First-principles data

LiRaFeF6 (P312), neutral Cu interstitial, 27-atom cell
functional: mBEEF
total magnetic moment per cell: 14 μ_B
maximum site-projected spin moment: 4.101 μ_B

InAl5P2As4 (P1), neutral As vacancy (site 3 of 4), 24-atom cell
functional: DD-RSH-CAM
remark: doubtful
total magnetic moment per cell: 0.500 μ_B
maximum site-projected spin moment: 0.064 μ_B

BaCoS2O8 (C2/m), He_i^0, 36-site supercell
functional: PBEsol
total magnetic moment per cell: 9 μ_B
maximum site-projected spin moment: 2.575 μ_B

SnSi5C6 (P-4m2), neutral Sn vacancy, 48-atom cell
functional: MS0
remark: doubtful: the moment doesn't fit the electron count, so bands are partly filled on this k-mesh
total magnetic moment per cell: 1 μ_B
maximum site-projected spin moment: 0.107 μ_B

RbScTl2Cl6 (R3), Ni_Tl (site 1 of 2), 1 out of 6
functional: PBEsol
total magnetic moment per cell: 1 μ_B
maximum site-projected spin moment: 0.890 μ_B

Zn2SiO4-V (Imma), Cu_Zn (site 2 of 3), 1 out of 8
functional: BEEF-vdW
total magnetic moment per cell: 0.999 μ_B
maximum site-projected spin moment: 0.619 μ_B

Cs3RbCu2P2 (Pm), Si_P (10-fold site), 1 out of 8
functional: r2SCAN+D4
total magnetic moment per cell: 1 μ_B
maximum site-projected spin moment: 0.184 μ_B

MgZnHfO4 (Imma), P_O (next to 2 Hf, 1 Mg and 1 Zn), 1 out of 16
functional: TASK
total magnetic moment per cell: 0.991 μ_B
maximum site-projected spin moment: 0.373 μ_B

zircon-type ScVO4 (I41/amd), Re_V, 1 out of 8
functional: r²SCAN
total magnetic moment per cell: 2 μ_B

BaHfAs2O8 (C2/m), N substituting for O (site 2 of 3), 1 in 24
functional: PBEsol
total magnetic moment per cell: 1 μ_B

YCuPbS3 (Pnma), Sb substituting for Pb, 1 in 8
functional: PBEsol
total magnetic moment per cell: 1 μ_B
maximum site-projected spin moment: 0.333 μ_B

Gd2ZnO4 (C2/m), V_Gd^0 (site 2 of 2), 28-site supercell
functional: r²SCAN
remark: doubtful: the cell isn't fully relaxed
total magnetic moment per cell: 48 μ_B
maximum site-projected spin moment: 6.901 μ_B

Sr2AsI (R-3m), Bi_Sr, 1 out of 14
functional: BLYP
total magnetic moment per cell: 0.998 μ_B
maximum site-projected spin moment: 0.198 μ_B

stannite Cu2ZnSiTe4, Se_Cu, 1 out of 10
functional: r²SCAN
remark: doubtful
total magnetic moment per cell: 0.253 μ_B
maximum site-projected spin moment: 0.048 μ_B

Ba2OFAt (C2/m), K substituting for Ba (5-fold site), 1 in 12
functional: PBEsol
total magnetic moment per cell: 0.999 μ_B
maximum site-projected spin moment: 0.279 μ_B

Ba6Ni5O15 (R32), Co_Ni (site 2 of 3), 1 out of 5
functional: PBEsol
total magnetic moment per cell: 3 μ_B
maximum site-projected spin moment: 1.610 μ_B

Hf2SnS5Se (P3m1), Br_Se, 1 out of 4
functional: r2SCAN+D3(BJ)
remark: doubtful
total magnetic moment per cell: 0.239 μ_B
maximum site-projected spin moment: 0.040 μ_B

Al2Te2ClI (Cm), Hg_Al (next to 1 Cl), 1 out of 12
functional: rVV10
remark: doubtful: this method may have relaxed the cell to another structure than the given one
total magnetic moment per cell: 0.124 μ_B
maximum site-projected spin moment: 0.022 μ_B

InAl5As6 (R3), V_As^0 (site 4 of 4), 24-site supercell
functional: PBEsol
remark: doubtful
total magnetic moment per cell: 0.277 μ_B
maximum site-projected spin moment: 0.016 μ_B

cubic ZrV2O7 (Pa-3), In_Zr, 1 out of 4
functional: r2SCAN+D3(BJ)-ATM
total magnetic moment per cell: 1 μ_B
maximum site-projected spin moment: 0.065 μ_B

Mg2PN3 (Cmc21), Au_P, 16.7% Au-doped
functional: PBEsol
total magnetic moment per cell: 1.99 μ_B
maximum site-projected spin moment: 0.456 μ_B

LiBaInCl6 (P312), Se_Cl, 16.7% Se-doped
functional: r2SCAN+rVV10
total magnetic moment per cell: 1 μ_B
maximum site-projected spin moment: 0.587 μ_B

hexagonal LiO (P63/mmc), Cu substituting for Li (site 2 of 2), 25% Cu
functional: r2SCAN+rVV10
total magnetic moment per cell: 2 μ_B
maximum site-projected spin moment: 0.795 μ_B

ZnSiO3 (Ibam), Nb_Zn, 12.5% Nb-doped
functional: HSE06
remark: doubtful
total magnetic moment per cell: 3 μ_B